Simulation summary

At the r2SCAN+rVV10 level, a sheet of r-BN (R3m) (2 layers) (remark: doubtful) shows an ionization potential (IP) of 5.98 eV.